low-density non-crystalline InGaZnO4 (mass density 4.75 g/cm³), O atom (bonded to 2 In and 2 Zn at 1.88 to 2.28 Å), defect-free quenched configuration #6 by r²SCAN with semicore states (remark: such values missed their lab check; a learned potential made the glass) => ¹⁷O C_Q 2.28 MHz